## BaMoO3 (P4/mmm), ion: H, by: interstitial, directions: 3
r²SCAN+U (on a learned potential's structures, which DFT didn't relax again where its forces were small, with any size correction from that potential's own relaxations) results
remark: here with no correction for the supercell's size
migration energy Em for 3D diffusion of H_i: 0.56 eV

## TaFeBa2O6 (Fm-3m, #225), ion: H, by: interstitial, directions: 3
r²SCAN+U (on a learned potential's structures, which DFT didn't relax again where its forces were small, with any size correction from that potential's own relaxations) results
migration energy Em for 3D diffusion of H_i: 0.65 eV